Calculated properties

Task: estimate the GGA-PBEsol result for Ga₂TeS (P4/mmm).
Answer: wavenumber of the lowest-lying optical phonon at the Brillouin zone centre (negative if imaginary) -128.4 1/cm

Q: What does PET-OMAD-S (machine-learned potential) give for Al₆Se₇ (P2₁/m)?
A: The wavenumber of the lowest-lying optical phonon at the Brillouin zone centre (negative if imaginary) is 37.80 1/cm.

Task: estimate the GGA-PBE result for GaAlSbBi (P3m1) (+0.75% equibiaxial strain in (0001)).
Answer: wavenumber of the lowest-lying optical phonon at the Brillouin zone centre (negative if imaginary) 33.25 1/cm

Task: estimate the GGA-PBE result for anatase hafnia.
Answer: wavenumber of the lowest-lying optical phonon at the Brillouin zone centre (negative if imaginary) 113.3 1/cm, relative permittivity ε_r (electronic contribution, averaged over directions) 4.080, isotropically averaged refractive index n(λ → ∞) 2.020 and birefringence (n_e − n_o) -0.023
When HfO2 (phase not stated) is measured, the electronic permittivity is 4 (refractive index squared) and the refractive index is 1.95 (infrared).